formula; symmetry; system; method; remark; result; experiment
Cs2K2OCl2; I4/mmm; -; r²SCAN+rVV10; -; calculated band gap E_g 1.6 eV; -
Sc4Zr3O12; P-1; -; r²SCAN+rVV10; -; V/N 12 A^3/atom; -
NaZnAs; No. 129; -; r²SCAN+rVV10; -; "theoretical density 4.55 g/cm^3; energy above the convex hull of competing phases -105 meV atom⁻¹; crystal binding energy relative to isolated atoms 2.49 eV atom⁻¹"; -
Ca5Sb2Te2; No. 12; -; r²SCAN; -; ΔH_f -1.4 eV atom⁻¹; -
Sr3Nb2O7; No. 63; -; r²SCAN; -; ΔH_f -3.1 eV atom⁻¹; -
ordered inverse spinel magnesium indium oxide; No. 91; neutral oxygen vacancy, oxygen-rich environment; r²SCAN; -; formation energy E_f 4.1 eV; -
KMgSb; No. 194; -; r²SCAN+rVV10; -; bulk modulus 23 GPa; -
Sr3AlGe2; Pnma; -; r²SCAN; -; lowest formation energy of an A_B + B_A antisite defect pair 0.70 eV; -
Pd2CdAl; No. 225; -; r²SCAN; -; V/N 16 A^3/atom; -
ZrRhCu; Cmcm; (010) surface; r²SCAN; -; E_surf 1.7 J/m^2; -
Mg3MoO6; No. 148; -; r²SCAN+rVV10; -; magnetic moment per atom 0.0 μB/atom; -
MgBe2N2; No. 164; -; r²SCAN+rVV10; -; "elongation of the equilibrium crystal shape 1.051; flatness of the Wulff construction 1; largest {hkl} Wulff area fraction 87 %; Wulff-averaged surface energy 1.46 J/m^2; ΔE_f (5 nm particle) -1.161 eV atom⁻¹; ECS sphericity 0.84"; -
Sc2RhIn; No. 225; (110) slab; r²SCAN; -; E_surf 1.1 J/m^2; -
ThAsSe; No. 129; -; r²SCAN; -; "theoretical density 8.74 g/cm^3; energy above the convex hull of competing phases 14 meV atom⁻¹; crystal binding energy relative to isolated atoms 5.41 eV atom⁻¹; density of states at the Fermi level 0.32 per eV per atom"; -
Co2Al3; No. 139; (001) slab; r²SCAN; -; vacuum work function 3.4 eV; -
CuGeON; No. 26; (110) slab; r²SCAN+rVV10; -; vacuum work function 5.7 eV; -
Y2TeSe; No. 160; -; r²SCAN; -; "theoretical density 5.92 g/cm^3; energy above the convex hull of competing phases 124 meV atom⁻¹; crystal binding energy relative to isolated atoms 4.96 eV atom⁻¹; density of states at the Fermi level 0.47 per eV per atom"; -
Ba2CuSi; No. 38; -; r²SCAN; -; ΔH_f -0.3 eV atom⁻¹; -
neodymium zirconate; No. 227; -; PBEsol, quasi-harmonic to first order; -; "direction-averaged linear CTE at room temperature from PBEsol 12.2 ppm/K; average α_L (PBEsol, 300–1000 K) 13.3 ppm/K; GGA-PBEsol mean Grüneisen coefficient at room temperature 2.56; thermal pressure coefficient αK_T at room temperature (PBEsol) 6.20 MPa/K"; linear thermal expansion coefficient = 9.6 10⁻⁶/K
Ca2Pd2Ga; No. 15; -; r²SCAN; -; bulk modulus 68 GPa; -
Mg7Tl5; No. 12; (31-3) slab; r²SCAN+rVV10; -; vacuum work function 3.8 eV; -
B1 neodymium monotelluride; -; -; r²SCAN; -; bulk modulus 63 GPa; -
MoGaGe; No. 153; (2-1-11) slab; r²SCAN; -; E_surf 1.6 J/m^2; -
tricalcium tungstate; No. 148; ion: O, by: vacancy, directions: 1; a search for hops corrected in HSE06 (with a learned potential, which alone relaxed some or all structures); here with no correction for the supercell's size; O vacancy migration barrier along the lowest-energy path (HSE06) 1.64 eV; -
Y8C3N; No. 166; -; rev-vdW-DF2; -; V/N 22 A^3/atom; -
Ag16Al7SbB8O32; No. 82; -; HSE06; -; magnetic moment per atom 0.0 μB/atom; -
Na2Zn2Mo2O9; P-3c1; -; HSE06; -; V/N 12 A^3/atom; -
orthorhombic indium monosulfide; No. 58; -; r²SCAN+rVV10; -; "rigidity modulus 22 GPa; Young's modulus (Y) 54 GPa"; -
orthorhombic bismuth chromite; -; -; HSE06 (on a learned potential's structures, which DFT didn't relax again where its forces were small, with any size correction from that potential's own relaxations, and in HSE06's lattice); here with no correction for the supercell's size; E_m(V_O) for 3D percolation (HSE06) 0.93 eV; -
Gd7YMo12O48; No. 8; -; r²SCAN; the magnetic order is undecided; "largest atomic magnetic moment 6.86 μB; J_s 0.07 T; energy of the lowest non-ferromagnetic order relative to the ferromagnetic state 0.0 meV per magnetic atom"; -
ZnIn2SnP4; No. 121; cadmium atom occupying a tin lattice site; the study of a defect (r²SCAN, against HSE06's band edges); -; formation energy of the defect with the Fermi level at mid-gap, under growth conditions that favour it 1.07 eV; -
In4Sb3P; I-42m; -; r²SCAN+rVV10; -; "theoretical density 5.53 g/cm^3; energy above the convex hull of competing phases 19 meV atom⁻¹; crystal binding energy relative to isolated atoms 3.03 eV atom⁻¹"; -